At the PBE0-D3(BJ) level, the gas-phase reaction La(SiH3)3 → La(SiH3)2 + SiH3 shows a d(La-Si) to the leaving ligand in the reactant of 3.023 Å, an overall Wiberg-Mayer bond order between the leaving ligand and the rest of the complex of 0.89, a relaxed bond stiffness (inverse compliance) of the bond being cleaved of 75 N/m, a q_Bader(leaving ligand) in the reactant of -0.58 e and an electronic bond dissociation energy without fragment relaxation of 246 kJ mol⁻¹.